Calculated properties

Ag3Ga (No. 221), +1.6% biaxial strain parallel to (111), zero out-of-plane strain by r2SCAN → frequency of the lowest Γ-point optical mode (negative values denote imaginary frequencies) 74.05 cm-1
In4NAs3 (Amm2), -2.25% biaxial strain in the (001) plane by r2SCAN → DOS within ~0.2 eV of EF 0.112 states/eV per atom, strain energy 6.253 meV atom⁻¹, half-trace of the in-plane stress tensor (compression negative) -1.844 GPa
W3Ru5 (No. 187) by r2SCAN → volume per atom 14 Å³ per atom
K3Sc3Se2STe3 (Cm), +1.6% uniaxial strain along [100], other dimensions held by HSE06 → calculated VBM–CBM gap 1.7 eV